At the PET-OMAD-S (machine-learned potential) level, Pd3Cu in Pmm2 shows a G_Hill of 51.16 GPa, a Young's modulus (Voigt–Reuss–Hill average) of 140.4 GPa, a Hill-averaged Poisson ratio of 0.372, a polycrystalline longitudinal sound velocity of 4.690 km s⁻¹, an aggregate shear-wave velocity VS of 2.114 km s⁻¹ and a Debye temperature from elastic wave velocities of 295.3 K.

According to EAM (force field), TaWCu₂ in Pm, no. 6 has a G_Hill of 57.89 GPa, a Young's modulus (Voigt–Reuss–Hill average) of 150.5 GPa, a Hill-averaged Poisson ratio of 0.300, a polycrystalline longitudinal sound velocity of 3.827 km s⁻¹, an aggregate shear-wave velocity VS of 2.047 km s⁻¹ and a Debye temperature from elastic wave velocities of 277.4 K.

At the PET-OMAD-S (machine-learned potential) level, PdTe₂Se₃ in Pm, no. 6 shows a G_Hill of 19.67 GPa, a Young's modulus (Voigt–Reuss–Hill average) of 50.41 GPa, a highest Γ-point phonon frequency of the simulation cell of 199.9 cm^-1, a Hill-averaged Poisson ratio of 0.282, a polycrystalline longitudinal sound velocity of 3.062 km s⁻¹ and an aggregate shear-wave velocity VS of 1.689 km s⁻¹.

According to PET-OMAD-S (machine-learned potential), BaCa₂La in P4/mmm, no. 123 has a G_Hill of 13.90 GPa, a Young's modulus (Voigt–Reuss–Hill average) of 32.52 GPa, an elastic tensor component C11 of 27.42 GPa, an elastic tensor component C12 of 8.94 GPa, an elastic tensor component C13 of 11.94 GPa and an elastic tensor component C33 of 27.38 GPa.

At the MACE-MPA-0 (machine-learned potential) level, Mn2FeNi9 in P-3m1 shows a G_Hill of 100.6 GPa, a Young's modulus (Voigt–Reuss–Hill average) of 258.7 GPa, an elastic tensor component C11 of 355.8 GPa, an elastic tensor component C12 of 135.3 GPa, an elastic tensor component C13 of 113.5 GPa and an elastic tensor component C33 of 375.4 GPa.

At the PET-OMat-S (machine-learned potential) level, Ti₃MoRu₂ in P4/mmm, no. 123 shows a G_Hill of 73.03 GPa, a Young's modulus (Voigt–Reuss–Hill average) of 194.8 GPa, an elastic tensor component C11 of 326.5 GPa, an elastic tensor component C12 of 141.7 GPa, an elastic tensor component C13 of 125.9 GPa and an elastic tensor component C33 of 319.8 GPa.

At the PET-OMat-S (machine-learned potential) level, SrMgAg₂Zn₂ in P3̄m1, no. 164 shows a G_Hill of 19.68 GPa, a Young's modulus (Voigt–Reuss–Hill average) of 51.48 GPa, an elastic tensor component C11 of 90.09 GPa, an elastic tensor component C12 of 42.89 GPa, an elastic tensor component C13 of 25.57 GPa and an elastic tensor component C33 of 54.17 GPa.

According to MACE-MPA-0 (machine-learned potential), CaNiAlSi2 in I-4m2 has a G_Hill of 61.45 GPa, a Young's modulus (Voigt–Reuss–Hill average) of 154.5 GPa, an elastic tensor component C11 of 178.7 GPa, an elastic tensor component C12 of 46.17 GPa, an elastic tensor component C13 of 77.30 GPa and an elastic tensor component C33 of 205.1 GPa.

At the DFT (PBEsol) level, MgHgS₂ in C2/m, no. 12 shows a G_Hill of 14.60 GPa, a Young's modulus (Voigt–Reuss–Hill average) of 38.02 GPa, a Hill-averaged Poisson ratio of 0.302, a polycrystalline longitudinal sound velocity of 3.045 km s⁻¹ and an aggregate shear-wave velocity VS of 1.622 km s⁻¹.

At the PET-OMat-S+D3(BJ) (machine-learned potential) level, Cd7S2Se2Te3 in R3m shows a G_Hill of 13.30 GPa, a Young's modulus (Voigt–Reuss–Hill average) of 36.43 GPa, an elastic tensor component C11 of 68.52 GPa, an elastic tensor component C12 of 35.85 GPa, an elastic tensor component C13 of 33.43 GPa and an elastic tensor component C33 of 75.20 GPa.

According to PET-OMat-S (machine-learned potential), HfTiSi in P4/nmm has a G_Hill of 56.86 GPa, a Young's modulus (Voigt–Reuss–Hill average) of 149.3 GPa, an elastic tensor component C11 of 164.9 GPa, an elastic tensor component C12 of 127.8 GPa, an elastic tensor component C13 of 90.06 GPa and an elastic tensor component C33 of 260.0 GPa.

According to PET-OMat-S (machine-learned potential), Co₄Nb₃V in I4/mmm, no. 139 has a G_Hill of 54.62 GPa, a Young's modulus (Voigt–Reuss–Hill average) of 149.9 GPa, a highest Γ-point phonon frequency of the simulation cell of 283.0 cm^-1, a mixing energy relative to CoV and CoNb in the P4/mmm structure of 29.60 meV/atom, a Hill-averaged Poisson ratio of 0.372 and a polycrystalline longitudinal sound velocity of 5.586 km s⁻¹.